DFT results

IrNa2TeO6 [R3] by r2SCAN → saturation magnetic polarisation J_s 0.092 T
CoYSrO4 [P1] by r²SCAN+U → enthalpy of formation -2.72 eV/atom